First-principles data

compound	symmetry	system	method	electronic density of states near the Fermi level (within about 0.2 eV) [states/eV per atom]
C11b Ti2Pd(100) surface	-	6.2 Å slab	PBEsol	1.210
ZrTiN2	R-3m	-	r²SCAN	0.347
W3MoSi8(010) surface	Cmmm	3.9 Å slab	LDA	1.159
ScAg2	I4/mmm	(110) surface, 10.1 Å film	PBE	0.698